{"formula": "Au3 F2 H4 Li3", "sg": "Cm", "xc": "r2SCAN", "highest Gamma-point phonon wavenumber of the calculated cell [cm^-1]": 2209}